DFT results

## O/Ge(100), coverage 9.4 O nm⁻², adsorbed on the clean p(2×2) buckled-dimer reconstruction, 1.28 nm² surface cell
r²SCAN+rVV10 results
remark: a rebuilt layer, which a real surface needn't reach; from a provisional projection
mean ICOHP of the intact back bonds to Ge before the modification (surface Ge bonded to 2 O of the added atoms): -4.97 eV
mean ICOHP of the intact back bonds to Ge after the modification (surface Ge bonded to 2 O of the added atoms): -5.00 eV